Task: estimate the DFT (LDA) result for a (110) slab of Pb₂SSe [P4/mmm] (12.0 Å thick layer).
Answer: valence band maximum below the vacuum level 4.56 eV

Task: estimate the DFT-PBEsol result for a (010) film of TaWSi4 (about 8 Å thick ({001} on the underlying tetragonal axes), with As for the outermost Si).
Answer: work function 4.75 eV

Q: What does DFT-PBEsol give for a (010)-oriented slab of titanium disilicide (about 10 Å thick, with aluminum in place of the outermost silicon)?
A: The near-Fermi-level density of states (DOS, window half-width ≈ 0.2 eV) is 0.615 states/eV per atom.

Q: What does rVV10 give for a (101) slab of C16 Zr₂Ni [I4/mcm] (10.0 Å thick layer)?
A: The near-Fermi-level density of states (DOS, window half-width ≈ 0.2 eV) is 1.173 states/eV per atom.